InSI [No. 14]
functional: HSE06
calculated minimum direct band gap: 2.90 eV
bandgap calculated with spin–orbit coupling (SOC): 2.64 eV
calculated lowest direct bandgap including spin-orbit interaction: 2.64 eV

CsAlP2Se4S3 [C2]
functional: HSE06
calculated minimum direct band gap: 2.99 eV
bandgap calculated with spin–orbit coupling (SOC): 2.96 eV

Rb3Ag(SeO4)2 [No. 164]
functional: HSE06
calculated minimum direct band gap: 4.36 eV
bandgap calculated with spin–orbit coupling (SOC): 4.21 eV

Fr2AgCmF6 [No. 225]
functional: HSE06
calculated minimum direct band gap: 4.90 eV
bandgap calculated with spin–orbit coupling (SOC): 3.97 eV

Y2SiI2 [P-3m1]
functional: HSE06
calculated minimum direct band gap: 0.88 eV
bandgap calculated with spin–orbit coupling (SOC): 0.33 eV
calculated lowest direct bandgap including spin-orbit interaction: 0.88 eV

NaTlV2Cl8 [No. 148]
functional: HSE06
calculated minimum direct band gap: 3.46 eV
bandgap calculated with spin–orbit coupling (SOC): 3.46 eV

Cd3ZnTe4 [No. 121]
functional: HSE06
calculated minimum direct band gap: 1.71 eV
bandgap calculated with spin–orbit coupling (SOC): 1.41 eV
calculated lowest direct bandgap including spin-orbit interaction: 1.41 eV

K2MgSiSe4 [I-42m]
functional: HSE06
calculated minimum direct band gap: 3.71 eV
bandgap calculated with spin–orbit coupling (SOC): 3.69 eV

PdGeTeS2 [C2/m]
functional: HSE06
calculated minimum direct band gap: 1.70 eV
bandgap calculated with spin–orbit coupling (SOC): 1.64 eV
calculated lowest direct bandgap including spin-orbit interaction: 1.64 eV

Ba2Lu2O5 [No. 123]
functional: HSE06
calculated minimum direct band gap: 3.43 eV
bandgap calculated with spin–orbit coupling (SOC): 3.43 eV
calculated lowest direct bandgap including spin-orbit interaction: 3.43 eV

InV6Se8 [P-1]
functional: HSE06
calculated minimum direct band gap: 0.98 eV

C4H20MnN2O10S2 [No. 2]
functional: HSE06
calculated minimum direct band gap: 5.95 eV

Sr2ZnMnO2S2 [No. 156]
functional: r2SCAN
calculated minimum direct band gap: 2.26 eV

NaUCl4 [No. 12]
functional: HSE06
calculated minimum direct band gap: 2.22 eV

C20H19Br [Pc]
functional: r2SCAN+rVV10
calculated minimum direct band gap: 3.12 eV

Na2CdSiO4 [No. 82]
functional: r2SCAN
calculated minimum direct band gap: 3.47 eV

K2MoF6 [No. 164]
functional: HSE06
calculated minimum direct band gap: 2.20 eV

RbAgH2Br4 [I222]
functional: HSE06
calculated minimum direct band gap: 4.48 eV
bandgap calculated with spin–orbit coupling (SOC): 4.26 eV

Rb2MoCl6 [R-3m]
functional: HSE06
calculated minimum direct band gap: 1.63 eV

MnGa2Cl8 [No. 7]
functional: HSE06
calculated minimum direct band gap: 5.18 eV

C18H8BrClF2O3 [No. 2]
functional: HSE06
calculated minimum direct band gap: 2.89 eV
bandgap calculated with spin–orbit coupling (SOC): 2.89 eV

Tl2RuF6 [No. 12]
functional: HSE06
calculated minimum direct band gap: 2.50 eV

LiRhCl4 [No. 10]
functional: r2SCAN+rVV10
calculated minimum direct band gap: 1.75 eV

CsTa(AsO4)2 [No. 12]
functional: HSE06
calculated minimum direct band gap: 4.91 eV
bandgap calculated with spin–orbit coupling (SOC): 4.89 eV
calculated lowest direct bandgap including spin-orbit interaction: 4.89 eV

synchysite CaCe(CO3)2F
functional: r2SCAN+U
calculated minimum direct band gap: 1.96 eV

C7H15N3O5 [No. 4]
functional: HSE06
calculated minimum direct band gap: 6.64 eV
bandgap calculated with spin–orbit coupling (SOC): 6.64 eV

Y2(CN2)3 [R-3c]
functional: HSE06
calculated minimum direct band gap: 5.32 eV
bandgap calculated with spin–orbit coupling (SOC): 5.22 eV

C12H10Cl2NNaO5 [No. 2]
functional: HSE06
calculated minimum direct band gap: 2.35 eV
bandgap calculated with spin–orbit coupling (SOC): 2.17 eV

TaO(PO4) [No. 62]
functional: GW (G₀W₀@r2SCAN)
calculated minimum direct band gap: 5.42 eV
quasiparticle weight at the valence band maximum: 0.76
Z_CBM: 0.81
bandgap calculated with spin–orbit coupling (SOC): 5.36 eV
calculated lowest direct bandgap including spin-orbit interaction: 5.36 eV

K3Na2InBr6 [No. 12]
functional: r2SCAN+rVV10
calculated minimum direct band gap: 3.32 eV

Ba2TaMoO6 [Fm-3m]
functional: HSE06
calculated minimum direct band gap: 2.07 eV

PaPuO4 [No. 141]
functional: r2SCAN
calculated minimum direct band gap: 0.35 eV
bandgap calculated with spin–orbit coupling (SOC): 0.21 eV